Q: What does GGA-PBEsol give for PtPdTe4 (P21/c)?
A: The E_form is -0.31 eV per atom.

Task: estimate the revPBE result for Fe2CoCu (No. 47) (remark: doubtful: it includes the strain energy of another functional's geometry).
Answer: E_form 0.08 eV per atom

Task: estimate the PW91 result for Hf5NbC6 (No. 12) (remark: doubtful: it includes the strain energy of another functional's geometry).
Answer: E_form -1.01 eV per atom

Q: What does optB86b-vdW give for a sheet of NbWS4 (Cm) (1 layer) (remark: doubtful: it includes the strain energy of another functional's geometry)?
A: The E_form is -1.02 eV per atom.

Task: estimate the GGA-PBEsol result for β-germanium telluride.
Answer: E_form -0.10 eV per atom
Experiment gives GeTe (R3m) a formation enthalpy of -7.8 kcal/mol (298 K).

Q: What does r²SCAN give for gamma-Ba4Ta2O9 (No. 176)?
A: The E_form is -3.23 eV per atom.

Q: What does LDA give for MnPSe3 (C2/m) (remark: doubtful: it includes the strain energy of another functional's geometry)?
A: The E_form is -0.19 eV per atom.

Task: estimate the GGA-PBEsol result for TaNbO5 (No. 10).
Answer: E_form -2.73 eV per atom

Task: estimate the GGA-PBE result for trigonal cesium antimony bromide (No. 164).
Answer: E_form -1.31 eV per atom

Task: estimate the rev-vdW-DF2 result for IrAgSi2 (No. 31) (remark: doubtful: it includes the strain energy of another functional's geometry).
Answer: E_form -0.04 eV per atom

Task: estimate the GGA-PBEsol result for MgPbSSe (No. 160).
Answer: E_form -0.91 eV per atom

Q: What does GGA-PBEsol give for MgCdHf2Re4Fe4 (No. 1)?
A: The E_form is -0.05 eV per atom.

Q: What does PET-OMat-S+D3(BJ) (machine-learned potential) give for a 2D sheet of HfZr2Se6 (No. 148) (layer number N = 1)?
A: The E_form is -1.23 eV per atom.

Task: estimate the MACE-MPA-0 (machine-learned potential) result for Hf2ZrC3 (No. 71).
Answer: E_form -0.97 eV per atom

Task: estimate the GGA-PBEsol result for AgSn2 (I4/mmm).
Answer: E_form 0.00 eV per atom

Q: What does r²SCAN give for ordered Sr0.75Ca0.25Pb3 (No. 229)?
A: The E_form is -0.44 eV per atom.